Crystal, Space group, Method, Remark, Energy of formation [eV/atom], lab value
Al5PAs2Sb2, Cm, PBE+D3(BJ), doubtful: it includes the strain energy of another functional's geometry, -0.28, -
rhombohedral Sn2RbKO3, No. 166, DFT-LDA, -, -1.65, -
rhombohedral SnSi3, No. 160, r2SCAN+rVV10, doubtful: it includes the strain energy of another functional's geometry, 0.14, -
TiGe2, Immm, optB88-vdW, -, -0.16, -
TaRh2CuAl8, Cmmm, MACE-MPA-0 (machine-learned potential), -, -0.31, -
monoclinic Au2GeS3, No. 9, DFT-LDA, doubtful: it includes the strain energy of another functional's geometry, -0.12, -
Ru2Co2NiSi10, R3m, r²SCAN, -, -0.36, -
monoclinic V4GeSi7, No. 5, PET-OMat-S (machine-learned potential), -, -0.43, -
ZrNiAl-type AlPdY, -, GGA-PBEsol, -, -0.89, -
tetragonal Cr2ZrHf2N5, No. 139, vdW-DF, doubtful: it includes the strain energy of another functional's geometry, -1.41, -
tetragonal CuSnO2, No. 99, MACE-MPA-0 (machine-learned potential), doubtful: it includes the strain energy of another functional's geometry, -0.95, -
Sc4N3F3, C2, GGA-PBEsol, -, -2.55, -
HfSn2GeO8, Cmm2, MACE-MPA-0 (machine-learned potential), -, -2.24, -
monoclinic Sc2Sb2SeTe5, No. 8, DFT-LDA, -, -0.63, -
rhombohedral MgLi2C2O6, No. 148, MACE-MPA-0 (machine-learned potential), -, -2.11, -
tetragonal HfSrO3, No. 127, MS2, doubtful: it includes the strain energy of another functional's geometry, -3.55, HfSrO3 (monoclinic): formation enthalpy -1783.6 kJ/mol (298 K)
InScAl2O6, P21/c, r2SCAN+D3(BJ), doubtful: it includes the strain energy of another functional's geometry, -2.91, -
orthorhombic Ti2PbSrO6, No. 44, rSCAN, doubtful: it includes the strain energy of another functional's geometry, -2.98, -
cubic V4HgCdO8, No. 216, GGA-PBE, not the ground state; doubtful: it includes the strain energy of another functional's geometry, -1.76, -
rhombohedral HfCo2BaO6, No. 167, PBE+U, -, -2.42, -
monoclinic MnCr3Sr2O8, No. 4, PBE+U, -, -2.37, -
trigonal Al3NSb2, No. 156, GGA-PBE, -, 0.01, -
Hf2GeSiO8, I-4, GGA-PBEsol, doubtful: it includes the strain energy of another functional's geometry, -2.95, -
CrNb2O7, Cm, PBE+U, -, -2.69, -
HfGe2TiO8, Cmmm, GGA-PBE, -, -2.42, -
monoclinic Pt2GeSi, No. 4, DFT-LDA, doubtful: it includes the strain energy of another functional's geometry, -0.39, -
tetragonal BiCaS2F, No. 129, r²SCAN, doubtful: it includes the strain energy of another functional's geometry, -1.96, -
orthorhombic Mg2Na2CSe, No. 25, GGA-PBEsol, -, -0.02, -
Cs5Cl3Br2, Immm, GGA-PBEsol, -, -1.96, -
InGaO3, Pnma, r2SCAN+rVV10, -, -2.02, -
cubic AgIrO3, No. 227, r²SCAN, doubtful: it includes the strain energy of another functional's geometry, -0.58, -
trigonal Mo2S2SeTe, No. 156, MACE-MPA-0 (machine-learned potential), doubtful: it includes the strain energy of another functional's geometry, -0.60, -